First-principles data

At the r2SCAN+U level, Sr2CoIrO6 [P-1, No. 2] shows a formation enthalpy of -1.99 eV per atom.